Within AM05, Pt substituting for Au in NbAu2 [P6/mmm] (8.33% Pt) is found to have a density of states within about 0.4 eV of the Fermi level of 0.330 states/eV per atom.